Simulation summary

Task: estimate the RPBE//rev-vdW-DF2 result for the reaction NH3* + Br* → NH2* + HBr* on Mo(321) precovered with 6.3 Br per nm² (1.11 nm² cell) (remark: it binds differently on the clean surface; the clean surface's value is doubtful).
Answer: energy of the transition state less that on the clean surface, both relative to the gas 1.69 eV

Task: estimate the HISS result for Au on Si's site next to Bi on Si's site in diamond cubic Si (space group Fd-3m) (net spin 3 μB at charge +1 and 2 μB at charge 0, in a metastable form at charge 0) (remark: the spin is unsure).
Answer: mass-weighted displacement ΔQ between the charge states (+1/0) 1.28 amu^½ Å and largest displacement of an atom between the charge states (+1/0) 0.06 Å